DFT results

[HSE06 on r2SCAN geometries] 3C-SiC (F-43m) containing 3.0×10²¹ cm⁻³ of substitutional B_C (6.25% of the C sublattice), neutral dopants on a regular lattice, r2SCAN cell of the dopant-free crystal, SOC off (remark: not checked against measurements): spectral weight kept by the unfolded band (at the Fermi surface) = 56 %, share of the band on B (at the Fermi surface) = 18 %, share of the band on the replaced atom before doping (at the Fermi surface) = 4.5 %
[LAK on r2SCAN geometries] Si (Fd-3m) with Bi on 1.56% of the Si sites (7.7×10²⁰ cm⁻³), periodic array of neutral dopants, at the undoped r2SCAN lattice, no spin-orbit coupling (remark: not checked against measurements): spectral weight kept by the unfolded band (at the Fermi surface) = 68 %, share of the band on Bi (at the Fermi surface) = 8.5 %, share of the band on the replaced atom before doping (at the Fermi surface) = 1.6 %
[LAK on r2SCAN geometries] 4H-SiC (P63mc) with a substitutional Sb concentration of 1.3×10²¹/cm³ (2.78% of C lattice sites), r2SCAN cell dimensions of the dopant-free crystal, periodic neutral dopants, h site 4-fold coordinated by Si, local point group 3m, spin-orbit effects excluded (remark: not checked against measurements; another form is close in energy, and other methods may prefer it): spectral weight kept by the unfolded band (at the Fermi surface) = 63 %, share of the band on Sb (at the Fermi surface) = 5.7 %, share of the band on the replaced atom before doping (at the Fermi surface) = 0.7 %
[DFT (r2SCAN)] 3C-SiC (F-43m) containing 1.5×10²¹ cm⁻³ of substitutional Bi_C (3.12% of the C sublattice), neutral dopants on a regular lattice, r2SCAN cell of the dopant-free crystal, SOC off (remark: not checked against measurements): spectral weight kept by the unfolded band (at the Fermi surface) = 70 %, share of the band on Bi (at the Fermi surface) = 5.9 %, share of the band on the replaced atom before doping (at the Fermi surface) = 0.9 %
[LAK on r2SCAN geometries] GaN (P63mc) with Zn on 2.78% of the Ga sites (1.2×10²¹ cm⁻³), periodic array of neutral dopants, at the undoped r2SCAN lattice, no spin-orbit coupling (remark: not checked against measurements): spectral weight kept by the unfolded band (at the Fermi surface) = 63 %, share of the band on Zn (at the Fermi surface) = 8.5 %, share of the band on the replaced atom before doping (at the Fermi surface) = 0.7 %
[TASK on r2SCAN geometries] P63mc GaN containing 2.7×10²¹ cm⁻³ of Sn_Ga substitutional defects (6.25% of Ga sites), neutral dopants on a regular lattice, r2SCAN cell of the dopant-free crystal, SOC off (remark: not checked against measurements): spectral weight kept by the unfolded band (at the Fermi surface) = 66 %, share of the band on Sn (at the Fermi surface) = 16 %, share of the band on the replaced atom before doping (at the Fermi surface) = 2.3 %
[LAK on r2SCAN geometries] H-doped SnO₂ (P42/mnm, 3.12% of O sites substituted, 1.7×10²¹ cm⁻³), neutral dopants on a regular lattice, r2SCAN cell of the dopant-free crystal, SOC off (remark: not checked against measurements): spectral weight kept by the unfolded band (at the Fermi surface) = 67 %, share of the band on H (at the Fermi surface) = 0.8 %, share of the band on the replaced atom before doping (at the Fermi surface) = 1.4 %
[DFT (r2SCAN)] P63mc ZnO containing 1.2×10²¹ cm⁻³ of Nb_Zn substitutional defects (2.78% of Zn sites), periodic array of neutral dopants, at the undoped r2SCAN lattice, site symmetry m, no spin-orbit coupling (remark: not checked against measurements; another form is close in energy, and other methods may prefer it; dopant states pin the Fermi level, so the carrier count is an estimate): spectral weight kept by the unfolded band (conduction band, at the level that one electron per dopant would reach) = 74 %, share of the band on Nb (conduction band, at the level that one electron per dopant would reach) = 17 %, share of the band on the replaced atom before doping (conduction band, at the level that one electron per dopant would reach) = 1.2 %
[TASK on r2SCAN geometries] SiGe:In (F-43m, [In] = 1.5×10²¹ cm⁻³, 6.25% of the Si sublattice), ordered alloy, neutral dopants in a periodic supercell, undoped r2SCAN lattice parameters, without SOC (remark: not checked against measurements): spectral weight kept by the unfolded band (at the Fermi surface) = 68 %, share of the band on In (at the Fermi surface) = 9.6 %, share of the band on the replaced atom before doping (at the Fermi surface) = 2.5 %
[LAK on r2SCAN geometries] Ge (Fd-3m) with Bi on 0.781% of the Ge sites (3.4×10²⁰ cm⁻³), periodic array of neutral dopants, at the undoped r2SCAN lattice, no spin-orbit coupling, conduction band edge taken at L (remark: not checked against measurements): spectral weight kept by the unfolded band (at the Fermi surface) = 69 %, share of the band on Bi (at the Fermi surface) = 6.7 %, share of the band on the replaced atom before doping (at the Fermi surface) = 0.8 %
[TASK on r2SCAN geometries] 3C-SiC (F-43m) containing 3.0×10²¹ cm⁻³ of substitutional Sb_C (6.25% of the C sublattice), neutral dopants on a regular lattice, r2SCAN cell of the dopant-free crystal, SOC off (remark: not checked against measurements): spectral weight kept by the unfolded band (at the Fermi surface) = 68 %, share of the band on Sb (at the Fermi surface) = 9.6 %, share of the band on the replaced atom before doping (at the Fermi surface) = 1.6 %
[HSE06 on r2SCAN geometries] InP:Ge (F-43m, [Ge] = 1.2×10²¹ cm⁻³, 6.25% of the P sublattice), periodically arranged neutral impurities, cell dimensions from r2SCAN+rVV10 for the undoped crystal, no spin-orbit interaction (remark: not checked against measurements): spectral weight kept by the unfolded band (at the Fermi surface) = 63 %, share of the band on Ge (at the Fermi surface) = 16 %, share of the band on the replaced atom before doping (at the Fermi surface) = 4.6 %
[LAK on r2SCAN geometries] Si (Fd-3m) with Tl on 3.12% of the Si sites (1.5×10²¹ cm⁻³), periodic array of neutral dopants, at the undoped r2SCAN lattice, no spin-orbit coupling (remark: not checked against measurements): spectral weight kept by the unfolded band (at the Fermi surface) = 55 %, share of the band on Tl (at the Fermi surface) = 16 %, share of the band on the replaced atom before doping (at the Fermi surface) = 3.1 %
[LAK on r2SCAN geometries] 3C-SiC (F-43m) containing 1.8×10²¹ cm⁻³ of substitutional Bi_C (3.7% of the C sublattice), neutral dopants on a regular lattice, r2SCAN cell of the dopant-free crystal, SOC off (remark: not checked against measurements): spectral weight kept by the unfolded band (at the Fermi surface) = 67 %, share of the band on Bi (at the Fermi surface) = 5.3 %, share of the band on the replaced atom before doping (at the Fermi surface) = 1.1 %
[DFT (r2SCAN)] InP (F-43m) with Si on 6.25% of the P sites (1.2×10²¹ cm⁻³), periodic array of neutral dopants, at the undoped r2SCAN+rVV10 lattice, no spin-orbit coupling (remark: not checked against measurements): spectral weight kept by the unfolded band (at the Fermi surface) = 68 %, share of the band on Si (at the Fermi surface) = 11 %, share of the band on the replaced atom before doping (at the Fermi surface) = 4.6 %